Simulation summary

Q: What does r²SCAN give for an In atom (bonded to 5 O; 3.97 Å from the defect) at an O vacancy holding two H (charge 0; as two H on metals; the missing O was bonded to 2 In, 1 Ga and 1 Zn; nearest metals In at 2.1 Å, In at 2.1 Å, Ga at 2.3 Å, Zn at 2.8 Å and Ga at 3.3 Å) in amorphous indium gallium zinc oxide with an atomic ratio of In:Ga:Zn = 3:1:2 (remark: such values missed their lab check, which had only other elements; a learned potential made the glass; includes a lasting rearrangement of the glass)?
A: The indium-115 quadrupolar coupling C_Q is -218 MHz and the quadrupolar asymmetry parameter η_Q is 0.09.

Q: What does r²SCAN with semicore states give for an In atom (bonded to 6 O at 2.07 to 2.25 Å) in low-density a-InGaZnO4 (ρ = 5.53 g/cm³) (quenched sample no. 5, free of defects) (remark: such values missed their lab check, which had only other elements; a learned potential made the glass; the sign means little, as η is near 1)?
A: The indium-115 quadrupolar coupling C_Q is -165 MHz.

Task: estimate the HSE06 on r²SCAN geometries result for an In atom (bonded to 6 O; 3.98 Å from the defect) at an O vacancy (charge 0; the missing O was bonded to 1 In, 1 Ga and 2 Zn; nearest metals Zn at 1.5 Å, Ga at 1.7 Å, In at 1.9 Å, Zn at 2.6 Å and Zn at 3.6 Å) in amorphous indium gallium zinc oxide with an atomic ratio of In:Ga:Zn = 2:1:2 (remark: such values missed their lab check, which had only other elements; a learned potential made the glass).
Answer: indium-115 quadrupolar coupling C_Q 284 MHz

Task: estimate the LAK on r²SCAN geometries result for an In atom (bonded to 6 O; 3.94 Å from the defect) at an O vacancy holding two H (charge 0; as two H on metals; the missing O was bonded to 4 In; nearest metals In at 1.9 Å, In at 2.4 Å, In at 2.6 Å, In at 3.5 Å and In at 3.6 Å) in amorphous indium gallium zinc oxide with an atomic ratio of In:Ga:Zn = 2:1:1 (remark: such values missed their lab check, which had only other elements; a learned potential made the glass; includes a lasting rearrangement of the glass).
Answer: indium-115 quadrupolar coupling C_Q -153 MHz

Task: estimate the r²SCAN with semicore states result for an In atom (bonded to 6 O at 2.15 to 2.48 Å) in amorphous In-Ga-Zn oxide (In:Ga:Zn = 2:2:1) (defect-free, quenched sample 7) (remark: such values missed their lab check, which had only other elements; a learned potential made the glass; the sign means little, as η is near 1).
Answer: indium-115 quadrupolar coupling C_Q 194 MHz

Task: estimate the HSE06 on r²SCAN geometries result for an In atom (bonded to 5 O; to 6 O without the defect; 3.97 Å from the defect) at an O vacancy (charge +2; the missing O was bonded to 1 In and 3 Ga; nearest metals In at 2.0 Å, Ga at 2.3 Å, Ga at 2.5 Å, Ga at 2.6 Å and Ga at 2.9 Å) in amorphous In-Ga oxide (In:Ga = 1:1) (remark: such values missed their lab check, which had only other elements; a learned potential made the glass).
Answer: indium-115 quadrupolar coupling C_Q 263 MHz

Task: estimate the r²SCAN result for an In atom (bonded to 6 O; 3.87 Å from the defect) at an O vacancy holding one H (charge +1; as H on metal; the missing O was bonded to 1 In and 3 Ga; nearest metals Ga at 2.0 Å, In at 2.3 Å, Ga at 2.4 Å, Ga at 2.9 Å and In at 3.6 Å) in amorphous ternary oxide containing indium and gallium in a mole ratio of 1 to 5 (remark: such values missed their lab check, which had only other elements; a learned potential made the glass).
Answer: indium-115 quadrupolar coupling C_Q -181 MHz and quadrupolar asymmetry parameter η_Q 0.45

Q: What does HSE06 on r²SCAN geometries give for an In atom (bonded to 6 O; 3.59 Å from the defect) at an O vacancy holding one H (charge +1; as H on metal; the missing O was bonded to 1 Ga and 3 Zn; nearest metals Zn at 1.7 Å, Zn at 1.9 Å, Zn at 2.1 Å, Ga at 2.7 Å and In at 3.5 Å) in amorphous In-Ga-Zn oxide (In:Ga:Zn = 1:2:1) (remark: such values missed their lab check, which had only other elements; a learned potential made the glass)?
A: The indium-115 quadrupolar coupling C_Q is -233 MHz.